At the r2SCAN+rVV10 on rescaled r2SCAN geometries level, Cl trapped at a vacancy of Nb in NbN in P-6m2 (Cl next to 6 N and 8 Nb) (remark: not checked against measurements; the small cell strains the interstitial, raising its energy) shows a binding energy of interstitial Cl to the vacancy (positive if they attract, without zero-point energy) of 5.09 eV and a binding energy of interstitial Cl to the vacancy (positive if they attract, with zero-point energy from r2SCAN) of 5.12 eV.
According to r2SCAN+rVV10 on rescaled r2SCAN geometries, Cl trapped at a vacancy of Nb in NbC in Fm-3m (Cl next to 5 Nb and 9 C, host C displaced off the lattice sites) (remark: not checked against measurements; the small cell strains the interstitial, raising its energy) has a binding energy of interstitial Cl to the vacancy (positive if they attract, without zero-point energy) of 5.19 eV and a binding energy of interstitial Cl to the vacancy (positive if they attract, with zero-point energy from r2SCAN) of 5.20 eV.